Simulation summary

diamond cubic elemental silicon (Fd-3m), interstitial Zr, charge +2, spin 1, about C3v symmetry, nucleus: Zr with 10 Si at 2.52 to 2.85 Å, part of the defect and with the most spin | DD-PBE0 on HSE06 geometries | net unpaired spin inside the atomic Voronoi polyhedron 0.579 electrons